{"compound": "am-InGaZnO4", "system": "O atom (bonded to 3 In and 1 Ga; 3.30 Å from the defect) at interstitial H (charge -1; as a hydroxyl; nearest metals Zn at 2.2 Å, Ga at 2.4 Å, Ga at 2.6 Å, In at 2.7 Å and Ga at 3.1 Å)", "method": "r²SCAN", "remark": "not checked against measurements; a learned potential made the glass; the structure isn't a minimum in HSE06; metals trap two of the electrons, and in HSE06 such forms are almost never as stable as charge +1; includes a lasting rearrangement of the glass; without the cell's charged background, about 0.2 eV higher per unit of positive charge; with the core hole its sign may differ", "O 1s BE shift (initial state only) vs. mean O BE of the defect-free film [eV]": 0.12, "initial-state O 1s core-level binding energy shift relative to the same atom in the defect-free structure [eV]": -0.21}